Calculated properties

Within r²SCAN+rVV10, chalcopyrite silver gallium telluride is found to have a maximum electromechanical coupling coefficient k_t² of 0.0 %, a maximum longitudinal piezoelectric coefficient d_33 of 0.8 pC/N, a highest longitudinal piezoelectric stress constant of 0.04 C/m², a largest transverse piezoelectric stress coefficient e31,f of a film clamped in plane of 0.09 C/m², a maximum longitudinal piezoelectric voltage coefficient of 7.4 mV m/N and a highest thin-film figure of merit for energy harvesting (e31,f²/ε) of 0.1 GPa. Within r²SCAN, with HSE06's ε∞, BaMnTeO6 in P312 is found to have a maximum electromechanical coupling coefficient k_t² of 0.5 %, a maximum longitudinal piezoelectric voltage coefficient of 32.1 mV m/N, a highest thin-film figure of merit for energy harvesting (e31,f²/ε) of 2.4 GPa and a maximum thickness-shear electromechanical coupling coefficient k² of 2.1 %. Within r²SCAN+rVV10, ZnTe in F-43m is found to have a maximum electromechanical coupling coefficient k_t² of 0.0 %, a maximum longitudinal piezoelectric coefficient d_33 of 0.94 pC/N, a highest longitudinal piezoelectric stress constant of 0.06 C/m², a largest transverse piezoelectric stress coefficient e31,f of a film clamped in plane of 0.06 C/m², a maximum longitudinal piezoelectric voltage coefficient of 10.3 mV m/N and a highest thin-film figure of merit for energy harvesting (e31,f²/ε) of 0.0 GPa. chalcopyrite magnesium silicon arsenide in I-42d was studied in r²SCAN+rVV10, where its maximum electromechanical coupling coefficient k_t² equals 0.2 %, its maximum longitudinal piezoelectric coefficient d_33 equals 2.1 pC/N, its highest longitudinal piezoelectric stress constant equals 0.17 C/m², its largest transverse piezoelectric stress coefficient e31,f of a film clamped in plane equals 0.21 C/m², its maximum longitudinal piezoelectric voltage coefficient equals 21.8 mV m/N and its highest thin-film figure of merit for energy harvesting (e31,f²/ε) equals 0.5 GPa. Within DFT-r2SCAN, Ga7BN8 in Cm is found to have a maximum electromechanical coupling coefficient k_t² of 0.9 %, a maximum longitudinal piezoelectric coefficient d_33 of 1.9 pC/N, a highest longitudinal piezoelectric stress constant of 0.63 C/m², a largest transverse piezoelectric stress coefficient e31,f of a film clamped in plane of 0.54 C/m², a maximum longitudinal piezoelectric voltage coefficient of 19.4 mV m/N and a highest thin-film figure of merit for energy harvesting (e31,f²/ε) of 3.2 GPa. CdBeS2 in I-42d was studied in DFT-r2SCAN, where its maximum electromechanical coupling coefficient k_t² equals 0.4 %, its maximum longitudinal piezoelectric coefficient d_33 equals 2.1 pC/N, its highest longitudinal piezoelectric stress constant equals 0.20 C/m², its largest transverse piezoelectric stress coefficient e31,f of a film clamped in plane equals 0.18 C/m², its maximum longitudinal piezoelectric voltage coefficient equals 26.9 mV m/N and its highest thin-film figure of merit for energy harvesting (e31,f²/ε) equals 0.4 GPa. CaZn7O8 in P3m1 was studied in DFT-r2SCAN, where its maximum electromechanical coupling coefficient k_t² equals 10.8 %, its maximum longitudinal piezoelectric coefficient d_33 equals 16.2 pC/N, its highest longitudinal piezoelectric stress constant equals 1.35 C/m², its largest transverse piezoelectric stress coefficient e31,f of a film clamped in plane equals 1.37 C/m², its maximum longitudinal piezoelectric voltage coefficient equals 142.7 mV m/N and its highest thin-film figure of merit for energy harvesting (e31,f²/ε) equals 20.2 GPa. Li4Ni3Ti5O16 in Cm was studied in r²SCAN+U, with HSE06's ε∞, where its maximum electromechanical coupling coefficient k_t² equals 6.3 %, its maximum longitudinal piezoelectric voltage coefficient equals 38.7 mV m/N, its highest thin-film figure of merit for energy harvesting (e31,f²/ε) equals 4.8 GPa and its maximum thickness-shear electromechanical coupling coefficient k² equals 6.8 %. βII-lithium zinc silicate was studied in r²SCAN+U, where its maximum electromechanical coupling coefficient k_t² equals 6.1 %, its maximum longitudinal piezoelectric coefficient d_33 equals 6.6 pC/N, its highest longitudinal piezoelectric stress constant equals 0.84 C/m², its largest transverse piezoelectric stress coefficient e31,f of a film clamped in plane equals 0.75 C/m², its maximum longitudinal piezoelectric voltage coefficient equals 96.6 mV m/N and its highest thin-film figure of merit for energy harvesting (e31,f²/ε) equals 8.8 GPa. lithium nickel silicate in Pmn21 was studied in r²SCAN+U, with HSE06's ε∞, where its maximum electromechanical coupling coefficient k_t² equals 12.5 %, its maximum longitudinal piezoelectric voltage coefficient equals 143.8 mV m/N, its highest thin-film figure of merit for energy harvesting (e31,f²/ε) equals 17.1 GPa and its maximum thickness-shear electromechanical coupling coefficient k² equals 13.6 %. wurtzite magnesium telluride in P63mc was studied in r²SCAN+rVV10, where its maximum electromechanical coupling coefficient k_t² equals 1.7 %, its maximum longitudinal piezoelectric coefficient d_33 equals 7.4 pC/N, its highest longitudinal piezoelectric stress constant equals 0.27 C/m², its largest transverse piezoelectric stress coefficient e31,f of a film clamped in plane equals 0.24 C/m², its maximum longitudinal piezoelectric voltage coefficient equals 106.3 mV m/N and its highest thin-film figure of merit for energy harvesting (e31,f²/ε) equals 0.9 GPa. gugiaite (Ca2BeSi2O7) was studied in DFT-r2SCAN, where its maximum electromechanical coupling coefficient k_t² equals 1.2 %, its maximum longitudinal piezoelectric coefficient d_33 equals 4.1 pC/N, its highest longitudinal piezoelectric stress constant equals 0.43 C/m², its largest transverse piezoelectric stress coefficient e31,f of a film clamped in plane equals 0.59 C/m², its maximum longitudinal piezoelectric voltage coefficient equals 53.8 mV m/N and its highest thin-film figure of merit for energy harvesting (e31,f²/ε) equals 4.6 GPa. Within r²SCAN+rVV10, barium zincate in P3121 is found to have a maximum electromechanical coupling coefficient k_t² of 3.4 %, a maximum longitudinal piezoelectric coefficient d_33 of 11.7 pC/N, a highest longitudinal piezoelectric stress constant of 0.75 C/m², a largest transverse piezoelectric stress coefficient e31,f of a film clamped in plane of 1.18 C/m², a maximum longitudinal piezoelectric voltage coefficient of 90.0 mV m/N and a highest thin-film figure of merit for energy harvesting (e31,f²/ε) of 12.0 GPa. Within r²SCAN+rVV10, chalcopyrite Ga0.5Al0.5As is found to have a maximum electromechanical coupling coefficient k_t² of 0.1 %, a maximum longitudinal piezoelectric coefficient d_33 of 1.18 pC/N, a highest longitudinal piezoelectric stress constant of 0.14 C/m², a largest transverse piezoelectric stress coefficient e31,f of a film clamped in plane of 0.12 C/m², a maximum longitudinal piezoelectric voltage coefficient of 11.5 mV m/N and a highest thin-film figure of merit for energy harvesting (e31,f²/ε) of 0.1 GPa.